Al1 Cs1 P2 Se7 [C2, no. 5] was studied in r²SCAN+rVV10, where its VB1–VB2 splitting equals 0.08 eV.

Ba1 Ca1 Se3 Zn1 [Cmcm, no. 63] was studied in r²SCAN+rVV10, where its VB1–VB2 splitting equals 0.00 eV.

KTiIO6 [P312] was studied in r2SCAN, where its VB1–VB2 splitting equals 0.28 eV.

Within r2SCAN, Cd1 Mg3 O4 [Pmmm, no. 47] is found to have a VB1–VB2 splitting of 0.86 eV.

La2MgPtO6 [R-3] was studied in r2SCAN, where its VB1–VB2 splitting equals 0.19 eV.

Ge3 La5 N9 [Aea2, no. 41] was studied in r2SCAN, where its VB1–VB2 splitting equals 0.00 eV.

Within r2SCAN, Al4 Ba3 F4 O16 Sr9 [P422, no. 89] is found to have a VB1–VB2 splitting of 0.00 eV.

Within r2SCAN, RbMgHF2 [P4/mmm] is found to have a VB1–VB2 splitting of 2.86 eV.

Ag1 Cs1 O2 [Cmcm, no. 63] was studied in r2SCAN, where its VB1–VB2 splitting equals 0.00 eV.

Ga1 Se2 Te1 [P1, no. 1] was studied in r²SCAN+rVV10, where its VB1–VB2 splitting equals 1.03 eV.

Within r2SCAN, CaAg5SbO6 [P-31c] is found to have a VB1–VB2 splitting of 0.00 eV.

Mg1 Na2 Se2 [Ibam, no. 72] was studied in r²SCAN+rVV10, where its VB1–VB2 splitting equals 0.04 eV.